Relaxed structures from a DFT study of WF6 adsorbed on Si-terminated tetragonal WSi2(112) precovered with 18.5 W per nm²

They can include metastable forms and reference structures, such as a clean host or a free molecule. Learned potentials proposed many of the starting structures, and made any amorphous part.

A slab (F6Si60W48), relaxed in rev-vdW-DF2 with the first 48 atoms held:
114
Lattice="12.8777 0 0 -3.2607 9.6582 0 0 0 27.5" pbc="T T F"
Si 3.079 3.092 6
Si 9.518 3.092 6
Si -0.154 6.311 6
Si 6.285 6.311 6
Si 3.051 9.531 6
Si 9.49 9.531 6
Si 5.51 2.3 6.67
Si 11.949 2.3 6.67
Si 2.276 5.519 6.67
Si 8.715 5.519 6.67
Si -0.957 8.739 6.67
Si 5.482 8.739 6.67
W 1.479 1.485 7.322
W 7.918 1.485 7.322
W 4.685 4.705 7.322
W 11.124 4.705 7.322
W 1.451 7.924 7.322
W 7.89 7.924 7.322
Si 3.887 0.671 7.973
Si 10.326 0.671 7.973
Si 0.654 3.89 7.973
Si 7.093 3.89 7.973
Si 3.86 7.109 7.973
Si 10.299 7.109 7.973
Si 3.085 3.098 8.643
Si 9.524 3.098 8.643
Si -0.148 6.317 8.643
Si 6.29 6.317 8.643
Si 3.057 9.537 8.643
Si 9.496 9.537 8.643
W 5.493 2.283 9.294
W 11.932 2.283 9.294
W 2.26 5.503 9.294
W 8.699 5.503 9.294
W -0.973 8.722 9.294
W 5.465 8.722 9.294
Si 1.462 1.468 9.946
Si 7.901 1.468 9.946
Si 4.668 4.688 9.946
Si 11.107 4.688 9.946
Si 1.435 7.907 9.946
Si 7.874 7.907 9.946
Si 3.893 0.676 10.616
Si 10.332 0.676 10.616
Si 0.66 3.896 10.616
Si 7.099 3.896 10.616
Si 3.866 7.115 10.616
Si 10.304 7.115 10.616
W 3.073 3.081 11.296
W 9.508 3.082 11.28
W -0.161 6.308 11.306
W 6.271 6.305 11.285
W 3.05 9.518 11.292
W 9.479 9.531 11.305
Si 5.502 2.277 11.917
Si 8.711 5.524 11.88
Si -0.972 8.73 11.949
Si 5.444 8.7 11.949
Si 11.914 2.276 11.965
Si 2.253 5.482 11.961
Si 1.464 1.492 12.605
Si 7.92 1.453 12.595
Si 4.681 4.687 12.596
Si 11.104 4.7 12.56
Si 1.458 7.923 12.58
Si 7.876 7.918 12.582
W 3.921 0.67 13.205
W 7.125 3.909 13.16
W 10.299 7.147 13.246
W 10.315 0.678 13.274
W 0.656 3.901 13.271
W 3.844 7.088 13.261
Si 9.508 3.019 13.943
Si 3.069 3.097 13.944
Si -0.134 6.263 13.893
Si 9.427 9.569 13.919
Si 6.23 6.328 13.96
Si 3.083 9.49 13.976
Si 8.64 5.681 14.409
Si 5.782 2.308 14.55
Si 5.421 8.61 14.65
Si -0.895 8.912 14.647
Si 11.821 2.332 14.769
Si 2.185 5.412 14.778
W 10.949 4.74 15.119
W 1.382 1.594 15.205
W 4.842 4.647 15.215
W 7.831 7.9 15.209
W 1.455 8.039 15.187
W 7.994 1.309 15.307
W 7.743 3.865 15.892
W 3.91 1.512 15.983
W 10.472 0.622 16.138
W 0.431 4.001 16.236
W 3.772 6.901 16.199
W -0.837 6.881 16.273
W -2.809 8.975 16.384
W 6.558 6.181 16.723
W 2.94 3.943 16.844
W 9.48 6.309 16.805
W 2.875 9.612 16.767
W 10.16 3.058 16.914
W 5.32 8.664 17.135
W 5.935 2.642 17.198
W -0.201 9.149 17.232
W -0.297 1.647 17.318
W 1.526 6.204 17.311
W 7.895 4.335 18.623
F 7.512 2.349 18.795
F 9.278 5.875 18.786
F 6.82 6.067 18.801
F 9.746 3.45 18.899
F 5.805 3.877 18.854
F 7.857 4.321 20.552

A slab (F6Si60W48), relaxed in rev-vdW-DF2 with the first 48 atoms held:
114
Lattice="12.8777 0 0 -3.2607 9.6582 0 0 0 27.5" pbc="T T F"
Si 3.079 3.092 6
Si 9.518 3.092 6
Si -0.154 6.311 6
Si 6.285 6.311 6
Si 3.051 9.531 6
Si 9.49 9.531 6
Si 5.51 2.3 6.67
Si 11.949 2.3 6.67
Si 2.276 5.519 6.67
Si 8.715 5.519 6.67
Si -0.957 8.739 6.67
Si 5.482 8.739 6.67
W 1.479 1.485 7.322
W 7.918 1.485 7.322
W 4.685 4.705 7.322
W 11.124 4.705 7.322
W 1.451 7.924 7.322
W 7.89 7.924 7.322
Si 3.887 0.671 7.973
Si 10.326 0.671 7.973
Si 0.654 3.89 7.973
Si 7.093 3.89 7.973
Si 3.86 7.109 7.973
Si 10.299 7.109 7.973
Si 3.085 3.098 8.643
Si 9.524 3.098 8.643
Si -0.148 6.317 8.643
Si 6.29 6.317 8.643
Si 3.057 9.537 8.643
Si 9.496 9.537 8.643
W 5.493 2.283 9.294
W 11.932 2.283 9.294
W 2.26 5.503 9.294
W 8.699 5.503 9.294
W -0.973 8.722 9.294
W 5.465 8.722 9.294
Si 1.462 1.468 9.946
Si 7.901 1.468 9.946
Si 4.668 4.688 9.946
Si 11.107 4.688 9.946
Si 1.435 7.907 9.946
Si 7.874 7.907 9.946
Si 3.893 0.676 10.616
Si 10.332 0.676 10.616
Si 0.66 3.896 10.616
Si 7.099 3.896 10.616
Si 3.866 7.115 10.616
Si 10.304 7.115 10.616
W 3.07 3.079 11.3
W 9.515 3.081 11.274
W -0.156 6.309 11.308
W 6.263 6.309 11.271
W 3.051 9.52 11.306
W 9.476 9.532 11.303
Si 5.507 2.293 11.899
Si 8.709 5.528 11.855
Si -0.967 8.73 11.937
Si 11.916 2.276 11.96
Si 2.249 5.485 11.976
Si 5.44 8.695 11.953
Si 11.112 4.7 12.549
Si 1.461 1.483 12.612
Si 7.917 1.457 12.62
Si 4.678 4.692 12.598
Si 1.463 7.927 12.614
Si 7.864 7.909 12.57
W 7.112 3.949 13.148
W 3.921 0.669 13.194
W 10.307 7.157 13.22
W 10.309 0.671 13.272
W 0.659 3.894 13.286
W 3.843 7.082 13.281
Si 9.501 3.023 13.902
Si 3.075 3.095 13.931
Si -0.109 6.258 13.901
Si 9.408 9.549 13.914
Si 6.202 6.267 13.984
Si 3.083 9.5 14.037
Si 8.674 5.663 14.331
Si 5.804 2.311 14.476
Si 5.407 8.632 14.622
Si -0.894 8.859 14.599
Si 11.843 2.324 14.745
Si 2.203 5.34 14.859
W 10.997 4.726 15.094
W 1.42 1.558 15.218
W 7.801 7.852 15.194
W 4.781 4.547 15.267
W 1.482 8.042 15.262
W 7.999 1.337 15.38
W 3.939 1.437 15.912
W 8.178 3.941 15.988
W 10.506 0.581 16.104
W 3.753 6.893 16.233
W 0.422 3.927 16.273
W -0.878 6.88 16.263
W -2.828 9.042 16.341
W 6.571 6.071 16.696
W 9.274 6.283 16.726
W 6.17 0.024 16.867
W 10.493 3.01 16.941
W 2.981 3.668 16.987
W 6.075 2.875 17.059
W 5.465 8.509 17.081
W 1.412 6.116 17.278
W -0.341 9.182 17.262
W -0.251 1.656 17.56
W 4.553 1.677 18.729
F 5.88 0.099 18.946
F 3.222 3.288 18.985
F 5.81 3.334 19.024
F 3.275 0.023 19.16
F 0.116 1.567 19.392
F 4.63 1.684 20.639

A slab (F6Si60W48), relaxed in rev-vdW-DF2 with the first 48 atoms held:
114
Lattice="12.8777 0 0 -3.2607 9.6582 0 0 0 27.5" pbc="T T F"
Si 3.079 3.092 6
Si 9.518 3.092 6
Si -0.154 6.311 6
Si 6.285 6.311 6
Si 3.051 9.531 6
Si 9.49 9.531 6
Si 5.51 2.3 6.67
Si 11.949 2.3 6.67
Si 2.276 5.519 6.67
Si 8.715 5.519 6.67
Si -0.957 8.739 6.67
Si 5.482 8.739 6.67
W 1.479 1.485 7.322
W 7.918 1.485 7.322
W 4.685 4.705 7.322
W 11.124 4.705 7.322
W 1.451 7.924 7.322
W 7.89 7.924 7.322
Si 3.887 0.671 7.973
Si 10.326 0.671 7.973
Si 0.654 3.89 7.973
Si 7.093 3.89 7.973
Si 3.86 7.109 7.973
Si 10.299 7.109 7.973
Si 3.085 3.098 8.643
Si 9.524 3.098 8.643
Si -0.148 6.317 8.643
Si 6.29 6.317 8.643
Si 3.057 9.537 8.643
Si 9.496 9.537 8.643
W 5.493 2.283 9.294
W 11.932 2.283 9.294
W 2.26 5.503 9.294
W 8.699 5.503 9.294
W -0.973 8.722 9.294
W 5.465 8.722 9.294
Si 1.462 1.468 9.946
Si 7.901 1.468 9.946
Si 4.668 4.688 9.946
Si 11.107 4.688 9.946
Si 1.435 7.907 9.946
Si 7.874 7.907 9.946
Si 3.893 0.676 10.616
Si 10.332 0.676 10.616
Si 0.66 3.896 10.616
Si 7.099 3.896 10.616
Si 3.866 7.115 10.616
Si 10.304 7.115 10.616
W 3.074 3.081 11.296
W 9.508 3.082 11.279
W -0.16 6.308 11.306
W 6.271 6.305 11.284
W 3.05 9.517 11.292
W 9.479 9.531 11.305
Si 5.503 2.278 11.917
Si 8.712 5.524 11.88
Si -0.972 8.73 11.949
Si 5.445 8.701 11.948
Si 11.915 2.276 11.964
Si 2.254 5.481 11.961
Si 1.465 1.492 12.605
Si 7.921 1.453 12.596
Si 4.681 4.687 12.596
Si 11.104 4.7 12.561
Si 1.459 7.923 12.58
Si 7.877 7.918 12.582
W 3.923 0.67 13.205
W 7.126 3.909 13.16
W 10.299 7.146 13.247
W 10.315 0.678 13.274
W 0.656 3.901 13.271
W 3.845 7.087 13.262
Si 9.509 3.019 13.941
Si 3.07 3.097 13.944
Si -0.134 6.261 13.894
Si 9.427 9.569 13.919
Si 6.232 6.327 13.958
Si 3.085 9.49 13.977
Si 8.64 5.68 14.41
Si 5.786 2.308 14.552
Si 5.424 8.608 14.648
Si -0.892 8.913 14.647
Si 11.82 2.333 14.769
Si 2.186 5.411 14.777
W 10.948 4.739 15.12
W 1.384 1.595 15.205
W 4.846 4.646 15.215
W 7.834 7.899 15.208
W 1.456 8.039 15.187
W 7.998 1.307 15.308
W 7.752 3.864 15.896
W 3.911 1.516 15.984
W 10.477 0.621 16.141
W 0.431 4 16.236
W 3.774 6.9 16.198
W -0.837 6.883 16.271
W -2.806 8.98 16.381
W 6.56 6.18 16.719
W 2.941 3.946 16.845
W 9.484 6.313 16.801
W 2.875 9.613 16.767
W 10.176 3.053 16.919
W 5.32 8.665 17.133
W 5.938 2.643 17.197
W -0.2 9.152 17.232
W -0.292 1.652 17.324
W 1.527 6.207 17.31
W 7.89 4.333 18.623
F 7.506 2.349 18.8
F 9.277 5.871 18.78
F 6.822 6.068 18.798
F 9.74 3.447 18.901
F 5.805 3.881 18.854
F 7.859 4.324 20.553
